We ran HSE06-D3(BJ)//r2SCAN+rVV10 with a ωB97M-V cluster correction on the etch step (*O)2SiF2 + HCl(g) → (*O)SiClF2 + *OH (HCl breaking the Si-O back bond) on α-quartz SiO$_{2}$(0001) surface with 9.7 F atoms/nm² (simulation cell of 1.44 nm²) (remark: r2SCAN+rVV10 missed its lab check on barriers) and found that its activation barrier (from the adsorbed state) is 1.59 eV, its transition-state energy (relative to the separated reactants) is 1.39 eV, its reverse barrier is 0.78 eV and its overall barrier (largest rise from any state to a later one) is 1.59 eV.
We ran HSE06-D3(BJ)//r2SCAN+rVV10 with a CCSD(T) cluster correction on the etch step (*Si)GeHCl2 + HCl(g) → *SiH + GeHCl3(g) (HCl breaking the last Ge-Si back bond) on Si(111):H (1 H per top Si) (simulation cell of 1.15 nm²) (remark: r2SCAN+rVV10 missed its lab check on barriers) and found that its activation barrier (from the adsorbed state) is 2.31 eV, its transition-state energy (relative to the separated reactants) is 2.07 eV and its reverse barrier (from the adsorbed products) is 2.32 eV.
We ran r2SCAN+rVV10 on the reaction BuSH → SBu* + H* (by S-H scission, opening one of the surface's Si-N bonds; BuSH = butanethiol) on amorphous Si$_{3}$N$_{4}$ functionalized with fluorine at 4.3 atoms/nm² and NH at 4.3 groups/nm² (A = 1.16 nm² per cell) (remark: this method missed its lab check on barriers; its edge-sharing tetrahedra may be unusually reactive; one patch of a glass that a learned potential made; the slab has a lower form) and found that its activation barrier (from the adsorbed state) is 0.97 eV and its transition-state energy (relative to the separated reactants) is 0.27 eV.